Calculated properties

Crystal; System; Functional; Remark; N 1s core-electron binding energy (CEBE) from the adsorbate-free substrate's vacuum level on a scale anchored to one measured line [eV]
low-cristobalite SiO2 (101) facet terminated by single silanols at 4.9/nm²; "N atom (in C8H26N4Zr; bonded to 2 C and Zr; one of 2 alike) of reacted Zr(NMe2)4 (turned into C8H26N4Zr (with H2 from the slab, on O)), at a coverage of 0.61/nm²"; HSE06 ΔSCF on r2SCAN+rVV10 geometries; "its lab check passed, but had no case like this; other products may be lower"; 403.47